First-principles data

* ordered Ta1.5Nb0.5Mo (I4/mmm): MACE-MPA-0 (machine-learned potential) volume 17.3 Å³ per atom
* Rh3Pt4 (Immm): SevenNet-l3i5 (machine-learned potential) volume 15.1 Å³ per atom